{"compound": "amorphous 59.3Al2O3–17.7Li2O–23TiO2 (mol%)", "method": "r²SCAN", "remark": "a learned potential made the glass", "low-frequency dielectric constant": 9.79}
{"compound": "a-Si0.92B0.08O0.692N0.845", "method": "r²SCAN", "remark": "a learned potential made the glass", "low-frequency dielectric constant": 6.00}
{"compound": "amorphous 64.6SnO2–19SiO2–5.8Ga2O3–10.6ZnO (mol%)", "method": "r²SCAN", "remark": "a learned potential made the glass", "low-frequency dielectric constant": 13.6}
{"compound": "amorphous 59.2ZnO–29.1SnO2–11.7In2O3 (mol%)", "method": "r²SCAN", "remark": "a learned potential made the glass", "low-frequency dielectric constant": 14.6}
{"compound": "amorphous 57.5ZnO–14.4Ga2O3–10.6In2O3–17.5WO3 (mol%)", "method": "r²SCAN", "remark": "a learned potential made the glass", "low-frequency dielectric constant": 13.8}
{"compound": "amorphous 90HfO2–10SiO2 (mol%)", "method": "r²SCAN", "remark": "a learned potential made the glass", "low-frequency dielectric constant": 17.3}
{"compound": "amorphous 38.9In2O3–50ZnO–11.1GeO2 (mol%)", "method": "r²SCAN", "remark": "a learned potential made the glass", "low-frequency dielectric constant": 15.2}
{"compound": "a-Si43N42H15 (ρ = 2.571 g/cm³)", "method": "r²SCAN", "remark": "a learned potential made the glass", "low-frequency dielectric constant": 8.48}